Computed values

HSE06 hybrid DFT gives SnZn2SeS2 (C2/m) (remark: doubtful: it includes the strain energy of another functional's geometry) an E_f of -0.44 eV/atom. PET-OMat-S (machine-learned potential) gives HfSnMgN (Cmcm) (remark: doubtful: it includes the strain energy of another functional's geometry) an E_f of -0.14 eV/atom.